Calculated properties

crystal  space group  case  functional  remark  surface energy γ [J m-2]
Hf3Ir2CuAl3  P-62m  (10-10) surface, 12.4 Å film  DFT (LDA)  doubtful: it includes the strain energy of another functional's geometry  2.6